| Formula | Symmetry | Case | experimental value | Theory | Remark | Result |
|---|---|---|---|---|---|---|
| PtAu | P-6m2, no. 187 | -0.5% uniaxial strain along [0001] | - | PBEsol | - | average DOS within approximately ±0.2 eV of the Fermi level 0.527 states/eV per atom; Fermi-surface average of v$_{F}$ 7.005 10⁵ m/s; strain energy per atom 0.211 meV per atom; σ$_{uniaxial}$ (tensile > 0) -1.130 GPa |
| MnNi$_{3}$ | Pm-3m, no. 221 | on the lattice of MnPt3 | unstrained MnNi3 (phase not stated): ordered moment 3.2 μB (for Mn, ordered alloy, approximate, neutron diffraction and magnetization) | LDA | - | average DOS within approximately ±0.2 eV of the Fermi level 1.212 states/eV per atom; Fermi-surface average of v$_{F}$ 2.448 10⁵ m/s; near-E$_{F}$ spin polarization -56.47 %; largest single-site spin moment (m$_{max}$) 3.592 Bohr magnetons |
| MnFePtNi | Pmmm, no. 47 | +2.4% uniaxial strain along [100] | - | LDA | - | average DOS within approximately ±0.2 eV of the Fermi level 1.345 states/eV per atom; near-E$_{F}$ spin polarization 1.58 %; largest single-site spin moment (m$_{max}$) 2.860 Bohr magnetons |
| rock salt niobium carbide | Fm-3m, no. 225 | - | - | r²SCAN | - | average DOS within approximately ±0.2 eV of the Fermi level 0.353 states/eV per atom; Fermi-surface average of v$_{F}$ 8.449 10⁵ m/s |
| Ir2GeSi | P21 | +1.5% biaxial strain in the (001) plane, other dimensions held | - | PBE | doubtful | average DOS within approximately ±0.2 eV of the Fermi level 0.134 states/eV per atom |
| Mg$_{6}$LuSc | P-6m2, no. 187 | +5.4% shear strain between [11-20] and [0001] | - | rVV10 | - | average DOS within approximately ±0.2 eV of the Fermi level 0.859 states/eV per atom; strain energy per atom 3.764 meV per atom; shear component of the stress tensor 0.976 GPa |
| TaWO$_{4}$ | Cmmm, no. 65 | - | - | PBEsol | - | average DOS within approximately ±0.2 eV of the Fermi level 0.436 states/eV per atom |
| A15 Nb$_{3}$Rh | - | - | - | PW91 | - | average DOS within approximately ±0.2 eV of the Fermi level 0.784 states/eV per atom |